| crystal | case | method | remark | N–H separation at charge state 0 [Å] | ωe of the N-H stretch, charge state 0 [cm^-1] | anharmonic N–H stretching frequency, charge state 0 [cm^-1] | harmonic ω(N-D) at charge state 0 [cm^-1] | anharmonic N-D LVM wavenumber, q = 0 [cm^-1] |
|---|---|---|---|---|---|---|---|---|
| N dangling bond (back-bonded to two Si atoms) with added H near the Si2N2O/Si(001) interface | within non-crystalline Si2N2O, 4.7 Å from interface no. 2 | r2SCAN | one site in one model; this method missed its lab check | 1.011 | 3557 | 3409 | 2599 | 2519 |
| N dangling bond (backed by two Si) with added H near the interface of SiO2 on Si3N4 | within non-crystalline Si3N4, 6.0 Å from interface no. 2 | r2SCAN | one site in one model; this method missed its lab check | 1.028 | 3221 | 2988 | 2354 | 2230 |
| an N dangling bond (backed by two Si) with added H near the interface of Si3N4 on Si(001) | 0.7 Å into the Si from interface 1 | r2SCAN | one site in one model; this method missed its lab check | 1.017 | 3463 | 3302 | 2530 | 2444 |
| N dangling bond (backed by three Ga) with added H near the interface of Al2O3 on Al0.25Ga0.75N(0001) | 1.2 Å inside Al0.25Ga0.75N from interface 2, Al2O3/Al0.25Ga0.75N on the (000-1) N face | r2SCAN | one site in one model; this method missed its lab check | 1.022 | 3418 | 3270 | 2498 | 2418 |